Computed values

| crystal | symmetry | system | method | remark | surface energy [J/m²] |
|---|---|---|---|---|---|
| CuAlTeS | Cc | (110) slab | DFT (r2SCAN) | - | 0.43 |
| Ag3Pb2Cl7 | Cmc21 | (110) surface | r2SCAN+rVV10 | perhaps lowered by a distortion | 0.34 |
| Sc2SnTe4 | Pnma | (001) surface | DFT (r2SCAN) | - | 0.38 |
| Sr₃In₂Ge | Cmcm | (041) slab | r2SCAN+rVV10 | - | 0.64 |
| Cu2Al2TeS3 | C2 | (001) surface | DFT (r2SCAN) | - | 0.45 |
| dysprosium ferrite orthoferrite | - | (001) slab | r2SCAN+U | - | 1.52 |
| PbSc₂Se₄ | Pnma | (100) slab | DFT (r2SCAN) | - | 0.37 |
| beta-USi2 | P6/mmm | (11-22) surface | DFT (r2SCAN) | - | 1.17 |
| shcherbinaite (divanadium pentoxide) | - | (001) slab | r2SCAN+rVV10 | - | 0.26 |
| Sr2AuN | Cmcm | (011) surface | DFT (r2SCAN) | - | 0.61 |
| Pd₅Ag₄ | I4/mmm | (411) slab | DFT (r2SCAN) | - | 1.38 |
| NaGaSi₂O₆ | C2/c | (100) slab | DFT (r2SCAN) | - | 1.01 |
| Ba2FeO4 | P21/c | (011) surface | DFT (r2SCAN) | - | 0.68 |
| Sc₂InS | P6₃/mmc | (10-10) slab | DFT (r2SCAN) | - | 0.90 |
| Sc₂RuAl₃ | P6₃/mmc | (10-10) slab | r2SCAN+rVV10 | - | 1.66 |
| Hf5Ru3 | P4/mmm | (110) surface | DFT (r2SCAN) | - | 2.09 |
| Sc₃SnN | Pm-3m | (310) slab | DFT (r2SCAN) | - | 1.44 |
| Ti₄SiC₂ | Cmcm | (110) slab | DFT (r2SCAN) | - | 2.35 |
| Fe7Co4Ga | P-1 | (001) surface | DFT (r2SCAN) | - | 2.29 |
| ScTiO | P-3m1 | (10-11) surface | DFT (r2SCAN) | - | 1.54 |
| θ-Ni2Si | P63/mmc | (10-13) surface, no spin | DFT (r2SCAN) | - | 1.99 |
| ThNbSi3 | P63/mmc | (10-11) surface | DFT (r2SCAN) | - | 1.68 |
| Ag₂InGaTe₄ | I-4 | (100) slab | DFT (r2SCAN) | perhaps lowered by a distortion | 0.50 |
| NbMo₅ | Cmmm | (111) slab | r2SCAN+rVV10 | - | 3.64 |
| LaCo₂Ga₉ | P6/mmm | (20-21) slab, spin polarization neglected | DFT (PBEsol) | - | 0.96 |
| MgZn₄O₅ | Cmc2₁ | (110) slab | DFT (r2SCAN) | - | 1.20 |
| KBrO4 | I41/a | (101) surface | DFT (r2SCAN) | - | 0.41 |
| Sr₃Au₁₁ | Immm | (001) slab | DFT (r2SCAN) | - | 0.78 |
| CsIn₃O₅ | Pnma | (101) slab | DFT (r2SCAN) | - | 0.59 |
| YMg2Au3 | P-3m1 | (0001) surface | DFT (r2SCAN) | perhaps lowered by a distortion | 0.99 |
| Cu₃Ru₄O₁₂ | Im-3 | (211) slab | DFT (r2SCAN) | - | 1.51 |
| V₄Si₂C | Pbam | (130) slab | DFT (r2SCAN) | - | 2.66 |